optB86b-vdW run on 0°-aligned WS2/WS2 bilayer with both layers on AbA sites, at +1% biaxial strain, sites lettered from the bottom, anions in capitals (remark: not checked against measurements; sensitive to the choice of valence shells) finished: E − E(AbA BcB) = 68.39 meV per unit cell, interlayer spacing d (between the facing atomic planes) = 3.651 Å